MgIn in Pm-3m was studied in DFT-PBEsol, where its average DOS within approximately ±0.4 eV of the Fermi level equals 0.373 states/eV per atom. Cu3SSe2 in Cmcm was studied in DFT-PBEsol, where its average DOS within approximately ±0.4 eV of the Fermi level equals 0.355 states/eV per atom.